DFT results

r²SCAN run on ScIrO4 (P21/c), (001) surface, 7.0 Å film finished: ionization potential = 5.84 eV
r²SCAN+D3(BJ)-ATM+SOC run on TaNbWSi6 (Fmm2), (100) surface, 6.9 Å film finished: work function = 4.08 eV
r²SCAN run on Y₆In₂CO (Fm3̄m), substitutional S on the O site (S(O)), 1 in 4 finished: density of states within about 0.4 eV of the Fermi level = 0.407 states/eV per atom
HSE run on Ti₂MoPd (Fm3̄m), (1 1 0)-oriented surface, 8.8 Å film (remark: doubtful: it includes the strain energy of another functional's geometry) finished: surface energy = 2.40 J/m2
GGA-PBEsol run on Au₈CuIn₂ (Immm), (0 0 1)-oriented surface, 5.9 Å film finished: surface energy = 0.97 J/m2
GGA-PBEsol run on Fe₅GaSn₂ (Cmmm) finished: mean distance from Sn to its 12 nearest neighbours = 2.724 Å
GGA-PBEsol run on RbLiRhF₆ (P312), (112̄0)-oriented surface, 10.5 Å film finished: calculated band gap = 0.00 eV
LDA+SOC run on Np₂Ni₂In (P4/mbm), (1 0 0)-oriented surface, 7.0 Å film (remark: not the ground state) finished: work function = 3.50 eV
AM05 run on V₂MoMn (Fm3̄m) finished: density of states within about 0.4 eV of the Fermi level = 0.643 states/eV per atom
HSE run on Cd3SnSe4 (P4/mmm), neutral Sn-on-Cd antisite (site 2 of 2), 32-atom cell, from the pure elements (remark: doubtful: it includes the strain energy of another functional's geometry) finished: formation energy = 0.50 eV
HSE run on Ti₂CuSn (P4/mmm), substitutional Pt on the Cu site (Pt(Cu)), 1 in 8 finished: substitution energy = -1.68 eV
GGA-PBEsol run on ScRuGa₃ (Pm3̄m), substitutional Sn on the Ga site (Sn(Ga)) (14-fold site), 1 in 18 finished: density of states within about 0.4 eV of the Fermi level = 0.352 states/eV per atom
BEEF-vdW run on Ir₁₂CoRu₂ (I4/m) (remark: doubtful: it includes the strain energy of another functional's geometry) finished: energy of mixing from Ir4Co and Ir4Ru in the I4/m structure = 4.949 meV/atom
r²SCAN run on Mg3RhCu2In3 (P-62m) finished: volume = 17.9 Å³/atom
MS2 run on CaLaPTe (R3m), neutral vacant La site (Va(La)), 28-atom cell (remark: doubtful: the moment doesn't fit the electron count, so bands are partly filled on this k-mesh) finished: net spin moment of the cell = 2.504 μB, largest spin moment on one atom = 0.259 μB
HSE run on LaCuPdSb₂ (Cmme), substitutional Bi on the Sb site (Bi(Sb)) (4-fold site), 1 in 12 finished: substitution energy = 0.29 eV